{"formula": "AgMg2GaS4", "sg": "I-42m", "case": "Li on Mg's site", "xc": "r²SCAN with HSE06 band edges", "remark": "further charges may be stable", "300 K emission peak width (FWHM) for capture of a CBM electron by the 0 charge state [eV]": 0.32}
{"formula": "YIn3S6", "sg": "P2_1/m, No. 11", "case": "Mg at the In position (Mg_In), Wyckoff site 2e at 0.6, 0.25, 0.17, growth conditions giving the lowest defect formation energy", "xc": "r²SCAN with HSE06 band edges", "formation energy (EF = Eg/2) [eV]": 0.21}
{"formula": "Ag2Al2SeS3 (20-1)", "sg": "C2, No. 5", "case": "terminated by S over Al, from the bulk band edges", "xc": "DFT (r2SCAN)", "ionisation energy [eV]": 6.4}
{"formula": "ScSbSe", "sg": "P4/nmm, No. 129", "case": "single silicon impurity atom", "xc": "DFT (r2SCAN)", "remark": "it replaces Se", "solution energy at the solubility limit [eV]": 0.63, "change in volume on solute incorporation [Å³ per solute atom]": -0.3}